Calculated properties

crystal, system, theory, remark, result
"amorphous HfO2 with 6.7 OH per nm², then modified (OH replaced by Cl: 0.8 per nm²)", "recoil ejection of Cl from the surface, outward normal impulse on an outermost chlorine atom bound to 1 surface hafnium atom, recoil energy 6.414 eV, one trajectory in a 1.19 nm² simulation cell at 0 K", r²SCAN molecular dynamics, the fragment may still share charge with the slab where its flight was stopped; a learned potential made the glass, gain in potential energy (at 8.8 fs) 0.56 eV; gain in potential energy (at 17.8 fs) 1.36 eV; gain in potential energy (at 28.3 fs) 2.14 eV; gain in potential energy (at 38.8 fs) 2.77 eV; gain in potential energy (at 50.8 fs) 3.30 eV
pristine Cu(110), "recoil ejection of Cu from the surface, kick along the outward normal to the Cu atom, which has 11 Cu-Cu bonds to the surface and lies 1.14 Å below the highest atom, 0.72 nm² cell at 0 K, one trajectory after a recoil of 5.978 eV", r²SCAN molecular dynamics, -, gain in potential energy (at 13.75 fs) 0.57 eV; gain in potential energy (at 25.12 fs) 1.07 eV; gain in potential energy (at 39.34 fs) 1.12 eV; gain in potential energy (at 51.33 fs) 1.28 eV; gain in potential energy (at 66.21 fs) 1.96 eV; gain in potential energy (at 82.55 fs) 2.81 eV
pristine Pt(111), "one impact of a neutral 4 eV Xe atom, polar angle of incidence 45°, impact parameters of 0.94 Å and 1.90 Å with respect to two first-layer Pt atoms, surface temperature 0 K, depth counted downward from the top host atom", r²SCAN molecular dynamics, "the total energy wasn't well conserved; one trajectory, not a mean", gain in potential energy (at 137.1 fs) 1.18 eV; gain in potential energy (at 173.1 fs) 1.08 eV; gain in potential energy (at 245.1 fs) 0.87 eV; gain in potential energy (at 311.1 fs) 0.66 eV; gain in potential energy (at 347.1 fs) 0.49 eV; gain in potential energy (at 419.1 fs) 0.48 eV
pristine Ru(0001), "one impact of a neutral 25 eV F atom, θi = 0° from the normal, aim point 0.1 Å off the topmost Ru, impact parameter b = 0.10 Å (top Ru) and 1.48 Å (Ru, 2.0 Å deep), T_slab = 0 K, depth = 0 at the topmost host atom, positive downward", r²SCAN molecular dynamics, "one trajectory, not a mean", gain in potential energy (at 0.5 fs) -2.01 eV; gain in potential energy (at 4.3 fs) -3.41 eV; gain in potential energy (at 8 fs) -3.22 eV; gain in potential energy (at 12.4 fs) 20.88 eV; gain in potential energy (at 14.6 fs) 8.28 eV; gain in potential energy (at 20.1 fs) -2.37 eV
bare Si(100) p(2x2) slab with tilted dimers, "one impact of a neutral 12 eV He atom, projectile launched perpendicular to the surface, aimed to miss top-layer silicon by 1.79 Å and silicon 1.4 Å deep by 0.84 Å, 0 K substrate, depths taken from the highest host atom, negative above it", r²SCAN molecular dynamics, "one trajectory, not a mean", gain in potential energy (at 18.8 fs) 5.27 eV; gain in potential energy (at 22.6 fs) 5.65 eV; gain in potential energy (at 28.7 fs) 5.99 eV; gain in potential energy (at 35.2 fs) 3.29 eV; gain in potential energy (at 41.9 fs) 1.85 eV; gain in potential energy (at 48.2 fs) 1.86 eV
SiO2(101) (α-cristobalite) with a surface F density of 4.9 nm⁻², "recoil ejection of O from the surface, kick 25° from the outward normal at a random open azimuth to the O atom, which has 2 O-Si bonds to the surface and lies 1.42 Å below the highest atom, 1.63 nm² cell at 0 K, one trajectory after a recoil of 14.03 eV", r²SCAN molecular dynamics, -, gain in potential energy (at 5.02 fs) 2.85 eV; gain in potential energy (at 10.07 fs) 6.49 eV; gain in potential energy (at 16.63 fs) 8.65 eV; gain in potential energy (at 24.85 fs) 9.47 eV; gain in potential energy (at 34.47 fs) 10.47 eV; gain in potential energy (at 45.4 fs) 11.03 eV
"initially bare TiN(100), then modified (added Cl: 8.4 per nm²)", "recoil ejection of Cl from the surface, kick along the outward normal to the Cl atom, which has 1 Cl-Ti bond to the surface and is outermost, 0.71 nm² cell at 0 K, one trajectory after a recoil of 3.678 eV", r²SCAN molecular dynamics, -, gain in potential energy (at 13.73 fs) 0.98 eV; gain in potential energy (at 26.57 fs) 1.83 eV; gain in potential energy (at 46.21 fs) 2.63 eV; gain in potential energy (at 71.48 fs) 2.79 eV
single-layer MoS2, "one impact of a neutral 25 eV Xe atom, normal incidence, impact parameters 1.44 and 1.89 Å to two top-layer S atoms, slab at 0 K, depth measured from the topmost host atom, positive inward", r²SCAN molecular dynamics, "one trajectory, not a mean", gain in potential energy (at 308.3 fs) 10.21 eV
bare W(100), "one impact of a neutral 15 eV He atom, incident along the normal, on a line that passes 1.29 Å from W at the top and 1.64 Å from W at the top, slab at 0 K, depths below the host's highest atom, negative above it", r²SCAN molecular dynamics, "one trajectory, not a mean", gain in potential energy (at 0.5 fs) 0.05 eV; gain in potential energy (at 2.9 fs) 0.19 eV; gain in potential energy (at 5.4 fs) 0.55 eV; gain in potential energy (at 7.8 fs) 1.50 eV; gain in potential energy (at 10.5 fs) 4.79 eV; gain in potential energy (at 13.7 fs) 7.44 eV
bare GaAs(110), "recoil ejection of As from the surface, kick 25° from the outward normal at a random open azimuth to the As atom, which has 3 As-Ga bonds to the surface and is outermost, 1.35 nm² cell at 0 K, one trajectory after a recoil of 9.215 eV", r²SCAN molecular dynamics, -, gain in potential energy (at 123.11 fs) 5.62 eV; gain in potential energy (at 159.6 fs) 6.09 eV; gain in potential energy (at 194.37 fs) 6.36 eV
pristine Mo(110), "one impact of a neutral 25 eV F atom, θi = 0° from the normal, aim point 0.1 Å off the topmost Mo, impact parameter b = 0.10 Å (top Mo) and 1.47 Å (Mo, 2.1 Å deep), T_slab = 0 K, depth = 0 at the topmost host atom, positive downward", r²SCAN molecular dynamics, "one trajectory, not a mean", gain in potential energy (at 65 fs) 8.05 eV; gain in potential energy (at 275.5 fs) 5.91 eV
β-Si3N4(0001) with 6.0 Cl and 6.0 NH per nm², "recoil ejection of NH from the surface, kick along the outward normal to the group NH as a whole, which has 2 N-Si bonds to the surface and whose N lies 1.88 Å below the highest atom, 1.50 nm² cell at 0 K, one trajectory after a recoil of 11.86 eV", r²SCAN molecular dynamics, -, gain in potential energy (at 150.34 fs) 10.03 eV; gain in potential energy (at 190.84 fs) 8.95 eV; gain in potential energy (at 222.34 fs) 7.95 eV
(100) face of Si0.5Ge0.5 with a dimer reconstruction of 2×1 periodicity and one chemisorbed chlorine per dimer atom, "recoil ejection of Cl from the surface, Cl atom 0.11 Å below the topmost atom, with 1 Cl-Si bond to the surface, 5.278 eV recoil along the outward surface normal, 1.22 nm² cell, 0 K, single trajectory", r²SCAN molecular dynamics, -, gain in potential energy (at 10.02 fs) 0.99 eV; gain in potential energy (at 22.23 fs) 2.22 eV; gain in potential energy (at 37.58 fs) 3.29 eV; gain in potential energy (at 58.19 fs) 4.15 eV; gain in potential energy (at 82.04 fs) 4.30 eV
graphite(0001), "one impact of a neutral 48 eV Ar atom, incident along the normal, on a line that passes 0.08 Å from C at the top and 1.36 Å from C at the top, slab at 0 K, depths below the host's highest atom, negative above it", r²SCAN molecular dynamics, "one trajectory, not a mean", gain in potential energy (at 0.9 fs) -0.03 eV; gain in potential energy (at 5.1 fs) 0.20 eV; gain in potential energy (at 9.4 fs) 2.30 eV; gain in potential energy (at 14 fs) 11.11 eV; gain in potential energy (at 18.3 fs) 21.97 eV; gain in potential energy (at 20.5 fs) 21.92 eV